According to r2SCAN ΔSCF on r2SCAN+rVV10 geometries, a Ge atom (in Cl3Ge; bonded to 3 Cl, and to Si of the surface) of reacted GeCl4 (split into Cl3Ge (on Si) and Cl (on Si)) on OH/H-terminated Si(100)-(2×1) (one of each per dimer, all OH on the same side of the dimer row) (adsorbed at a surface density of 0.85 × 10¹⁴ per cm²) (remark: not checked against measurements; the surface is metastable, as it has a lower form; includes a rearrangement of the slab; a 3p hole stands in for the 3d one; other products may be lower) has a core-level Ge 3d5/2 binding-energy shift (relative to Ge bonded to 4 Cl in gaseous GeCl4) of -3.41 eV, an initial-state part of the Ge 3d5/2 shift (relative to Ge bonded to 4 Cl in gaseous GeCl4) of -1.50 eV and a final-state (screening) part of the Ge 3d5/2 shift (relative to Ge bonded to 4 Cl in gaseous GeCl4) of -1.91 eV. At the r2SCAN ΔSCF on r2SCAN+rVV10 geometries level, an O atom (bonded to C, and to Ga of the surface) of intact adsorbed acetic acid on clean (110)-oriented In₀.₅Ga₀.₅As surface (adsorbed at a surface density of 0.69 × 10¹⁴ per cm²) (remark: not checked against measurements; the alloy is an ordered stand-in) shows an initial-state part of the O 1s shift (relative to O bonded to C in gaseous AcOH) of 1.89 eV. At the ωB97M-V/SMD//B3LYP-D4 with no outer waters level, the monoanion [Au(C₃H₃N₂)₂]⁻ in water solution (linear, singlet, ligand bound by 2 ring N; ligand, in any protonation state: imidazole) shows a HOMO energy of -8.311 eV, a LUMO energy (may be a diffuse state) of 1.298 eV, a continuum solvation energy of -194.4 kJ/mol and a dipole moment (about the center of mass) of 2.34 D. According to TASK on r2SCAN geometries, 4H-SiC (P63mc) with Sb on 0.781% of the C sites (3.8×10²⁰ cm⁻³) (periodic array of neutral dopants, site beside 4 Si (hexagonal), at the undoped r2SCAN lattice, site symmetry 3m, no spin-orbit coupling) (remark: not checked against measurements; another form is close in energy, and other methods may prefer it) has a Fermi level above the conduction band edge (undoped host with as many electrons in jellium) of 0.246 eV. At the r2SCAN+rVV10 level, HfO₂ in the tetragonal P42/nmc phase with 6.25% aluminum and 6.25% niobium substitution on the cation sublattice (epitaxially strained to the (001) plane of the polar phase at -2% biaxial strain, in its own lowest-energy orientation, single Hf₂₈Al₂Nb₂O₆₄ SQS) (remark: this method missed its lab check; the tetragonal cell is distorted, and is tetragonal only on average) shows an energy relative to the polar Pca21 film of 28.5 meV per formula unit. According to HSE06 + one-dimensional multiphonon theory, a Ru-on-Cd substitution (RuCd) in CdTe (net magnetization 0 μB (q = +2), 1 μB (q = +1)) (remark: such values missed their lab check badly, and real capture can be far faster) has a direct multiphonon capture cross-section at 300 K (hole capture at charge +1) of 4.2e-16 cm², a direct multiphonon capture cross-section at 150 K (hole capture at charge +1) of 2e-16 cm², a direct multiphonon capture cross-section at 450 K (hole capture at charge +1) of 5.4e-16 cm², a direct multiphonon capture coefficient at 300 K (hole capture at charge +1) of 5.6e-09 cm³/s and an activation energy of the capture cross-section near 300 K (hole capture at charge +1) of 0.02 eV. According to r2SCAN with HSE06 band edges, a H-on-N substitution (HN) in orthorhombic Si₂CN₄ (Aea2) (Wyckoff 8b site, 1 C neighbours at a mean 1.21 Å, Δμ_H = -0.71 eV, Δμ_N = 0 eV) (remark: the host itself is unstable; the chemical potentials are unsure; an unsure finite-size correction; not checked against measurements) has a formation energy with Fermi level at valence band top (charge -3) of 17.76 eV and a formation energy with Fermi level at valence band top (charge -4) of 23.90 eV. According to LC-ωPBE-D3(BJ)/SMD//B3LYP-D4, the solution-phase hydrolysis, assisted by acetic acid, of the Si-N bond of Si(OH)₃-N(SiH₃)₂ as a cluster model of silicon nitride (associative attack at 1 molar etchant, with 3 more water molecules included explicitly) (remark: this method missed its lab check; in ωB97M-V/SMD it lies below a neighboring minimum, so is no barrier from that side) has a Gibbs energy of the second transition state relative to the separated reactants (Si-N breaks and H transfer, 25 °C) of 45.9 kJ/mol.